HSE06 gives an O vacancy near the interface of SiO2 on Si0.75Ge0.25(110) at the in-plane lattice constant of Si (site in the amorphous SiO2 film, 0.6 Å off interface 2, CN = 2 (Si)) (remark: one site in one model; one charge is only metastable; not converged with the cell's size; this method missed its lab check) a trap energy ET − Ev in Si0.75Ge0.25 band-edge reference, vertical transition +2 → +1 of 0.03 eV, a lattice relaxation energy following the vertical +2 → +1 transition of 0.25 eV and a total mass-weighted displacement, +2/+1 of 2.4 amu^½ Å.
HSE06 predicts that interstitial H near the interface of pseudomorphic Si on Si0.75Ge0.25(001) (8.2 Å into the Si0.75Ge0.25 from interface 1, 2 Si neighbours at charge +1, 1 Si at charge -1) (remark: one site in one model; a metastable level; this method missed its lab check; includes rebonding) has a trap energy ET − Ev in Si0.75Ge0.25 band-edge reference, vertical transition -1 → 0 of 0.08 eV, a lattice relaxation energy following the vertical -1 → 0 transition of 0.22 eV and a total mass-weighted displacement, 0/-1 of 5.7 amu^½ Å.